Calculations on GeH4/Ti(0001), clean surface (coverage 0.84 per nm², reacted: split into GeH (on Ti) and 3 × H (on Ti), 3 Ge-H bonds opened) with vdW-DF2 yield a shortest adsorbate–surface Ge–Ti distance of 2.62 Å.